DFT results

Crystal	Space group	Case	Method	Remark	Result
V2MoO8	C2/m	holes	r²SCAN with spin–orbit coupling	The undoped crystal's own electrons and holes change the coefficient by 10 μV/K or more up to 10²⁰ per cm³ at 300 K, up to 10²¹ at 600 K and up to 10²¹ at 900 K, and the second set's often at heavier doping and lower temperature too. Those values, of which some even have their sign reversed, hang on the gap, and on giving electrons and holes the same relaxation time. r2SCAN usually makes a gap too narrow. HSE06 gives these bands a gap of 0.82 eV	thermopower at 900 K for a doping level of 1e+18 cm⁻³ -80 μV/K; thermopower at 900 K for a doping level of 1e+19 cm⁻³ -78 μV/K; thermopower at 900 K for a doping level of 1e+20 cm⁻³ -47 μV/K; thermopower at 900 K for a doping level of 1e+21 cm⁻³ 175 μV/K
HgZnSe2	Pmn21	-	r²SCAN with spin–orbit coupling	The undoped crystal's own electrons and holes change the coefficient by 10 μV/K or more up to 10¹⁸ per cm³ at 600 K and up to 10¹⁹ at 900 K, and the second set's often at heavier doping and lower temperature too. Those values, of which some even have their sign reversed, hang on the gap, and on giving electrons and holes the same relaxation time. r2SCAN usually makes a gap too narrow. HSE06 gives these bands a gap of 0.81 eV	intrinsic S at 300 K -374 μV/K; intrinsic S at 600 K -214 μV/K; intrinsic S at 900 K -160 μV/K
AgAsMgO4	I-4	300 K	r²SCAN	-	cubic force at classical thermal amplitudes (% of harmonic) 17; percentage share of four-phonon interactions in the scattering of heat-conducting phonons 21; percent of lattice heat conduction due to interband phonon tunneling 12
Ca5Zr3F22	P21212	at 300 K	r²SCAN	-	lattice thermal conductivity along the a axis 1.6 W/m·K; κ_lat (b axis) 1.5 W/m·K; lattice thermal conductivity along [001] 1.2 W/m·K
Ag2BeSnSe4	I-4	holes	HSE06 with spin–orbit coupling	-	highest power factor normalised by the relaxation time at 300 K 14 ×10¹⁰ W/(m K² s); highest power factor normalised by the relaxation time at 600 K 35 ×10¹⁰ W/(m K² s); highest power factor normalised by the relaxation time at 900 K 51 ×10¹⁰ W/(m K² s)
orthorhombic perovskite NbO3Sr	-	600 K	r²SCAN	-	50% thermal conductivity accumulation frequency at 100 nm grain size 168 cm-1; 90% thermal conductivity accumulation frequency at 100 nm grain size 436 cm-1
wurtzite BeTe	P6_3mc	600 K	r²SCAN	-	frequency at 50% cumulative lattice thermal conductivity 93 cm-1; frequency at 90% cumulative lattice thermal conductivity 125 cm-1
ZnVSiO5	P-1	at 600 K	r²SCAN+U	-	median MFP of heat-carrying phonons 4.1 nm; median speed of heat-carrying phonons 3.3 km/s; median heat-carrier lifetime 1.6 ps